Crystal  Space group  Case  Theory  Remark  Result  experiment
LiCo2P5O15  Pc  -  r2SCAN+U  the magnetic order is undecided  net magnetic moment μ 0.00 μB/atom  -
Ga2AlTe3  C2/m  -  r2SCAN+rVV10  -  shear modulus of elasticity 14 GPa; elastic modulus 34 GPa  -
Os  P63/mmc  (0001) surface  r2SCAN+rVV10  -  WF 5.44 eV  work function = 5.6 eV (single crystal, (0001) face, clean surface, photoemission)
Te (tellurium)  I4/mmm  (001) surface  r2SCAN+D4  -  WF 5.34 eV  Te (P3121): work function = 4.73 eV (approximate, photoelectric threshold)